Task: estimate the DFT-HSE06 result for a complex of a carbon-on-silicon antisite and interstitial hydrogen in 3C-silicon carbide (3C polytype, charge 0, spin 1/2, about C3v symmetry, nucleus: C with 4 Si at 1.88 to 1.89 Å, 5.07 Å from the atom with the most spin).
Answer: A(¹³C) principal value (smallest in magnitude) 6.86 MHz, ¹³C hyperfine tensor eigenvalue with the second-largest absolute value 6.86 MHz, ¹³C hyperfine principal value A_zz (largest in magnitude) 7.34 MHz and core-polarization correction to the ¹³C Fermi-contact hyperfine coupling 0.09 MHz